{"compound": "pristine RuAl (110) facet", "system": "surface Ru atom (bonded to 6 Al and 4 Ru, and to N of the adsorbate; 0.2 Å above the adsorbate-free surface's top heavy atom) beside intact adsorbed NF3, adsorption density 1.00 nm⁻²", "method": "PBEsol ΔSCF on r2SCAN+rVV10 geometries", "remark": "its lab check passed, but had no case like this; at best metastable, as a reacted form is lower", "Ru 3d5/2 binding energy shift relative to the substrate peak [eV]": 0.34}